formula & case & method & remark & result \\
\hline
aqueous cleavage of the Si-Si bond of SiH(OH)-SiH2 in the ring SiH(OH)(SiH2)3 (a cluster model of amorphous silicon) by HF & 3 added explicit waters, c(etchant) = 1 mol/L, along the associative path & DLPNO-CCSD(T)/CBS//B3LYP-D4 plus ωB97M-V/SMD solvation & this method missed its lab check & Gibbs energy of the reactant complex relative to the separated reactants (25 °C) 23.6 kJ/mol; Gibbs energy of the first transition state relative to the separated reactants (Si-F forms and H transfer, 25 °C) 64.3 kJ/mol; Gibbs energy of the first intermediate relative to the separated reactants (adduct, 25 °C) 46.2 kJ/mol; Gibbs energy of the second transition state relative to the separated reactants (Si-Si breaks, 25 °C) 59.4 kJ/mol; Gibbs energy of the second intermediate relative to the separated reactants (with the bond broken and a new group on the center, 25 °C) 23.8 kJ/mol; Gibbs energy of the product complex relative to the separated reactants (25 °C) -133.3 kJ/mol \\
the aqueous cleavage of the Si-O bond of Si(OSiH3)2(OCH3)-OSiH3 (a cluster model of SiO2) by HF & 3 further explicit waters, etchant at 1 mol/L, associative path & LC-ωPBE-D3(BJ)/SMD//B3LYP-D4 & this method missed its lab check & Gibbs energy of the reactant complex relative to the separated reactants (25 °C) 32.0 kJ/mol; Gibbs energy of the first transition state relative to the separated reactants (Si-F forms and H transfer, 25 °C) 69.9 kJ/mol; Gibbs energy of the first intermediate relative to the separated reactants (adduct, 25 °C) 54.0 kJ/mol; Gibbs energy of the second intermediate relative to the separated reactants (adduct, 25 °C) 49.2 kJ/mol; Gibbs energy of the product complex relative to the separated reactants (25 °C) 31.4 kJ/mol \\